Calculated properties

CoY6Zn5 [Immm] was studied in r²SCAN, where its net magnetization equals 0.00 μB per atom.
Within r2SCAN + SOC, Ni5Sb5Ta3 [C2] is found to have a valence-band spin splitting Δv of 10 meV, a k-linear spin-splitting coefficient of the valence band of 0.18 eV Å and a conduction-band spin splitting Δc of 7 meV.
Within r2SCAN+rVV10, C11H19N3O6 [P-1] is found to have an average QTAIM charge of C of 0.52 e, an average QTAIM charge of H of 0.29 e, an average QTAIM charge of O of -1.27 e and an average QTAIM charge of N of -1.20 e.
FeRuV4 [P4/mmm] was studied in r²SCAN (remark: metallic, and in good metals electrons carry most of the heat), where its bulk/shear modulus ratio equals 1.86, its longitudinal wave velocity equals 6.38 km s⁻¹, its vt equals 3.57 km s⁻¹, its average sound velocity equals 3.97 km s⁻¹, its T_Debye equals 503 K and its lower limit of lattice thermal conductivity equals 1.4 W m-1 K-1.
Within r²SCAN, Au2Ca2Hg3 [Cmmm] is found to have a mean atoms-in-molecules (AIM) basin volume for Ca of 14.1 Å^3, a mean atoms-in-molecules (AIM) basin volume for Au of 28.3 Å^3 and a mean atoms-in-molecules (AIM) basin volume for Hg of 28.5 Å^3.
Within r²SCAN, CrGeTi [P-62m] is found to have a real part of the relative permittivity at 633 nm of 7.4 and an ε″(633 nm) of 27.
Within r²SCAN, TiTaCo2 [Fm-3m] is found to have a mean atomic volume of 13.9 Å^3/atom.
Within r²SCAN, La7Sb [Fm-3m] is found to have a mean atoms-in-molecules (AIM) basin volume for La of 32.0 Å^3 and a mean atoms-in-molecules (AIM) basin volume for Sb of 42.5 Å^3.
GdOPZn [R-3m] was studied in r2SCAN shifted to the HSE06 gap, where its refractive index n (λ → ∞) equals 2.77, its optical dielectric constant equals 7.65, its real part of the complex refractive index at 589 nm equals 3.01, its double refraction at long wavelengths equals 0.040, its double refraction for 589 nm light equals 0.043 and its absorption threshold for vertical transitions at α = 1 μm⁻¹ equals 2.63 eV.
BiIn5Mg2 [Pbam] was studied in r²SCAN, where its absorption cross section per unit volume of a small sphere in water from 400 to 700 nm equals 5.9 μm²/μm³ and its absorption cross section per unit volume of a small sphere in water from 700 to 1350 nm equals 1.3 μm²/μm³.
F7PuTl3 [Cm] was studied in r²SCAN, where its Js equals 0.21 T.
Within r²SCAN, BS5Y6 [C2/m] is found to have a density of states at the Fermi level of 0.32 per eV per atom.
La6GeSe3S2 [C2/m] was studied in r2SCAN+rVV10, where its average interband contribution to Im(ε) in the 800–2500 nm range equals 9.0.
As4Cs2SiZn3 [C222] was studied in r2SCAN+rVV10, where its hole effective mass along c equals 0.41 m₀, its m*h,a equals 0.45 m₀ and its b-axis hole mass mh,b equals 2.4 m₀.
C10H14Cl2F5N3Ti [C2/c] was studied in r2SCAN+rVV10, where its modulus of the chlorine nuclear quadrupole coupling e²Qq/h equals 13.0 MHz and its highest Cl NQR frequency equals 6.56 MHz.
AgCa8N4 [I4/m] was studied in r²SCAN, where its worst-axis resistivity scaling figure of merit ρ0 × λ equals 347 ×10⁻¹⁶ Ω m² and its degree of spin polarization of the current equals 14 %.